DFT results

With r2SCAN+rVV10, we obtain for Li2ZnSiS4 (I-42m) an elongation ratio of the Wulff shape of 1, a flatness of the equilibrium crystal shape of 1, a fraction of the Wulff shape covered by the predominant {hkl} family of 38.8 %, an area-averaged γ of the equilibrium crystal shape (ECS) of 0.71 J/m^2, an E_f of a 5 nm nanoparticle of -1.049 eV/atom and a sphericity of the equilibrium crystal shape of 0.95.

With DFT (r2SCAN), we obtain for Ti6NiC4 (C2/m) an average volume per atom of 12.2 Å^3/atom.

Calculations on the (100) surface of Ag2MoO4 (Fd-3m) with r2SCAN+U+rVV10 (remark: may be polar) yield an E_surf of 1.01 J/m^2.

Calculations on ScMnGe2 (Pbam) with DFT (r2SCAN) yield a total magnetic moment per atom of 0.00 μB per atom.

With DFT (r2SCAN), we obtain for Zr2Te (Pnma) an average volume per atom of 23.0 Å^3/atom.

Calculations on KTe2F9 (10-1) (P-1) with r2SCAN+rVV10 yield an E_surf of 0.28 J/m^2.

Calculations on CdBi2 (111) (Pnnm) with r2SCAN+rVV10 (remark: perhaps lowered by a distortion) yield an E_surf of 0.48 J/m^2.

With DFT (r2SCAN), we obtain for a neutral Ga monovacancy in Ga2Si2O7 (P2_1/c) a change in net spin moment caused by a single vacancy of 1 Bohr magnetons.

With r2SCAN+rVV10, we obtain for Sr2H3I (0001) (P-3m1) (remark: may be polar) an E_surf of 1.21 J/m^2.

Calculations on Ba2LaCu4O8 (Cmmm) with DFT (r2SCAN) yield an average volume per atom of 13.9 Å^3/atom.

Calculations on Ho2Nb3Si4 (100) (P2_1/c) with DFT (r2SCAN) yield a workfunction of 4.36 eV.

With r2SCAN+U, we obtain for LiVSiO4 (Pnma) a formation energy of -2.77 eV/atom.

Calculations on Tl6MgCl8 (Fm-3m) with DFT (r2SCAN) yield an ion-clamped dielectric constant (r²SCAN) of 3.61.

With r2SCAN+U, we obtain for Mn5Si3O12 (I41/a) a formation energy of -2.51 eV/atom.

With r2SCAN+rVV10, we obtain for ordered Y2Se2.5S0.5 (11-2) (C2/m) an E_surf of 0.57 J/m^2.

Calculations on HfAs2 (Pnma) with DFT (r2SCAN) yield a total magnetic moment per atom of 0.00 μB per atom.

Calculations on Ni15Si24Bi (10-10) (P3m1) (without spin polarization) with DFT (r2SCAN) yield an E_surf of 1.17 J/m^2.

Calculations on TiVCu2 (P4/nmm) with DFT (r2SCAN) yield a shear modulus of 54 GPa and an E of 146 GPa.

Calculations on Ca2LaSnN (001) (P4/mmm) with DFT (r2SCAN) yield an E_surf of 0.95 J/m^2.

Calculations on Ca9Sn3O2 (P-3m1) with hybrid DFT (HSE06) yield a calculated band-gap energy of 0.53 eV.

With r2SCAN+D4, we obtain for Bi4CdSe7 (P-3m1) (no spin) a ρ of 7.37 g/cc.

With DFT (r2SCAN), we obtain for Mg3HfRh4 (P4/mmm) (remark: −0.94 eV and −0.73 eV on other faces) a r²SCAN ΔE_ads(H) of -0.941 eV.

Calculations on HfZrOs2 (Fm-3m) with DFT (r2SCAN) yield a total magnetic moment per atom of 0.00 μB per atom.

Calculations on Sb2Te2S (R-3m) with r2SCAN+D4 yield a layer exfoliation energy of 16.0 meV/Å² and an E_exf (no vdW term) of 5.28 meV/Å².

Calculations on Co8Ni24Si32C (Cm) (without spin polarization) with DFT (r2SCAN) yield an average volume per atom of 11.7 Å^3/atom.

Calculations on Y4PtTe (Pnma) with DFT (r2SCAN) yield a total magnetic moment per atom of 0.00 μB per atom.

With r2SCAN+rVV10, we obtain for Hg2ZnTe3 (Imm2) a ρ of 7.27 g/cc, a formation energy with respect to competing phases of 6 meV/atom and a cohesive energy of the solid of 2.06 eV/atom.

Calculations on CuCdGaS3 (Cm) with DFT (r2SCAN) yield a bulk modulus B_0 of 74 GPa.

With r2SCAN+rVV10, we obtain for CuTa2Te4 (P21/m) a total magnetic moment per atom of 0.00 μB per atom.

With hybrid DFT (HSE06), we obtain for ordered ZnTe0.2Se0.8 (I-4m2) a calculated direct gap E_g^dir of 2.13 eV and a calculated E_g^SOC of 1.89 eV.

With r2SCAN+rVV10, we obtain for the (101) surface of Ba2ZrO3 (Immm) an E_surf of 0.86 J/m^2.

With r2SCAN+U, we obtain for mcbirneyite (Cu3V2O8) a site magnetic moment (max.) of 0.67 Bohr magnetons, a μ_0M of 0.00 T and an energy by which FM order is favored over the best competing order of -10 meV per magnetic atom.